Within r2SCAN+rVV10, the reaction O-WF5* + Me2NNH2 → O-WF4(NHNMe2)* + HF (co-reactant's ligand exchange; following O-H* + WF6 → O-WF5* + HF; the grafted W is bonded to one O of the surface) on OH-terminated α-cristobalite SiO2(101) with 4.9 OH nm⁻² as single silanols (1.63 nm² supercell) is found to have a lower bound on the transition state's imaginary frequency of 847 cm-1.